Computed values

formula  system  theory  remark  result
amorphous SiO₂ surface with an OH density of 4.1 nm⁻²  reaction O-H* + Ru(EtCp)(NC4H4) → O-Ru(NC4H4)* + EtCpH (Ru(EtCp)(NC4H4) = (ethylcyclopentadienyl)(pyrrolyl)ruthenium), in-plane cell area 1.45 nm²  optB88-vdW//r2SCAN+rVV10  not checked against measurements; one patch of a glass that a learned potential made; the reference surface relaxed to a lower form; the slab has a lower form  reaction energy with the products still adsorbed, referenced to the separated reactants -0.31 eV; energy of the separated products relative to the separated reactants 2.01 eV; reaction energy including product desorption, relative to the separated reactants, with the surface annealed 1.46 eV; product desorption energy 2.32 eV
clean C54-TiSi₂(001)  reaction MoO2Br2 → MoO2* + Br* + Br* (in which further bonds part too), in-plane cell area 1.57 nm²  RPBE//r2SCAN+rVV10  not checked against measurements; other bonds change too; the slab has a lower form  reaction energy with the products still adsorbed, referenced to the separated reactants -4.41 eV
ALD surface step Hf(HN(CH₃)₂)(NH)* → Hf(NH)* + HN(CH₃)₂* on the Hf/N-terminated HfN(100) slab  -  r2SCAN+rVV10//rev-vdW-DF2  this method puts whole depositions too far uphill; the program warned about an electronic state  ΔE_r (each adsorbed species calculated separately) 0.12 eV
reaction acac* → CH3CCHC(CH3)O* + O* on Al-terminated θ-CuAl2(001)  acac: acetylacetonate  r2SCAN+rVV10//rev-vdW-DF2  not checked against measurements; the surface itself rearranges  ΔE_r (each adsorbed species calculated separately) -1.34 eV
surface reaction Ir(CH₂CHCH₂)(CO)_ads → Ir(CO)_ads + CH₂CHCH₂_ads over Ir(111)  -  r2SCAN+rVV10//rev-vdW-DF2  this method puts whole depositions too far uphill  ΔE_r (each adsorbed species calculated separately) 0.27 eV
reaction BCl* + H* → HCl* + B* on Ru(0001)  -  rev-vdW-DF2  not checked against measurements  ΔE_r (each adsorbed species calculated separately) 1.65 eV
the reaction AlH(N(CH3)2)* → AlH* + N(CH3)2* on Al-terminated RuAl(100)  -  rev-vdW-DF2  this method puts whole depositions too far uphill  ΔE_r (each adsorbed species calculated separately) 0.70 eV
surface reaction Al(CH₃)₂_ads → Al(CH₃)_ads + CH₃_ads over Ni(111)  -  rev-vdW-DF2  this method puts whole depositions too far uphill  ΔE_r (each adsorbed species calculated separately) -0.48 eV
porous organosilicate glass (SiCOH) with two methyl groups to three Si (modelled as Si27C18O45H54)  reaction Si-CH3 + HF → Si-F + CH4 of one molecule with one Si-CH3 bond, at one 1.84 Å bond picked as typical, with the attacked Si bonded to 3 O and 1 C, and the leaving C to 3 H and 1 Si at angles of 110°, 111° and 112° to the bond  r2SCAN+rVV10  this method missed its lab check on reaction energies; the glass is a bond-switching model  reaction energy ΔE (from the isolated molecule and bare glass, byproduct released as gas, negative if favorable) -1.58 eV
CH₃N(CH₂)CH₃* → CH₃N(CH₂)CH₂* + H* on Pt(111)  -  RPBE//rev-vdW-DF2  not checked against measurements  ΔE_r (each adsorbed species calculated separately) 0.02 eV
*CH₃CCHC(CH)O + *O → *CH₃CCHC(C)O + *OH on Mo(321)  -  r2SCAN+rVV10//rev-vdW-DF2  not checked against measurements  ΔE_r (each adsorbed species calculated separately) 0.13 eV
clean Cu(111)  reaction [C3H7Cl2Si]* + HfCp(NMe2)3 → NMe2* + [C3H7Cl2Si]Hf(C5H5)(NMe2)2* (HfCp(NMe2)3 = (cyclopentadienyl)tris(dimethylamido)hafnium) at a full inhibitor layer of trichloro(propyl)silane (bound by Si(nPr)Cl3 → SiC3H7Cl2* + Cl*; 2.0 per nm²), in-plane cell area 1.48 nm²  r2SCAN+rVV10  not checked against measurements; a product has no bond to the surface, and might desorb; other bonds change too  reaction energy with the products still adsorbed, referenced to the separated reactants -0.64 eV